Simulation summary

## monoclinic Fe3(PO4)2·8H2O(20-1) surface in C2/m, monoclinic, terminated by 2 H over 2 O, 2 H, 2 O and P, from the bulk band edges
r2SCAN+U+rVV10 results
E_vac − E_VBM: 4.6 eV

## monoclinic Ti3C2O(001) surface in C2/m, monoclinic, terminated by a half-occupied layer of CO2 over 3 Ti
DFT (r2SCAN) results
direction-averaged surface stress (tensile positive): -0.7 N/m

## triclinic C10H8N14Zn(010) surface in P-1, triclinic, terminated by N (out of 3 N) over N (out of HN2), a half-occupied layer of H, HN (out of HN2), 2 N (out of 3 N) and H, from the bulk band edges
hybrid DFT (HSE06) results
CBM depth below vacuum: 2.5 eV

## triclinic La6SnO12(111) surface in P-1, triclinic, terminated by 3 O over O
DFT (r2SCAN) results
outward relaxation of surface O atoms relative to the slab center: -0.17 angstrom

## monoclinic Sr6SeS5 in C2/m, monoclinic, lanthanum substitutional on strontium, most favourable growth environment for this defect, position 4i, (x, y, z) = (0.25, 0, 0.75)
r2SCAN+rVV10 with HSE06 band edges results
midgap formation energy: -0.94 eV

## orthorhombic HfS3 (hafnium trisulphide) in Cmcm, orthorhombic, arsenic substitutional on sulfur, Wyckoff position 8g (0.2, 0.91, 0.25)
r2SCAN+rVV10 with HSE06 band edges results
luminescence band width at 300 K for capture of a hole by the defect with charge -1: 0.28 eV

## orthorhombic Ba2In2O5 (barium indium oxide) in Pmm2, orthorhombic, (010) surface plane, terminated by a half-occupied layer of InO2 over Ba
DFT (r2SCAN) results
direction-averaged surface stress (tensile positive): 1.8 N/m

## rhombohedral RbTmO2 in R-3m, rhombohedral, nitrogen substitutional on oxygen
r2SCAN with HSE06 band edges results
FWHM at 300 K of the luminescence from electron capture by a centre of charge 0: 0.57 eV

## cubic ZrRu3C in Pm-3m, cubic, Ru–Zr antisite pair, charge: 0
DFT (r2SCAN) results
ΔE for site exchange of a nearby atom pair: 4.94 eV

## cubic cadmium(II) telluride, pair made of a chlorine substitutional on tellurium and a vacant tellurium site
DFT (r2SCAN) results
pairing energy for (Cl_Te-Va_Te)^+3 formed from Cl_Te^+1 + Va_Te^+2 (> 0 is attractive): -0.52 eV

## trirutile-type magnesium bismuthate(201) surface, terminated by O over Bi, O, O and Mg, from the bulk band edges
DFT (r2SCAN) results
E_vac − E_VBM: 6.4 eV

## rhombohedral NiFe5O8(0001) surface in R-3m, rhombohedral, terminated by a half-occupied layer of Ni over Fe
DFT (r2SCAN) results
direction-averaged surface stress (tensile positive): -2.4 N/m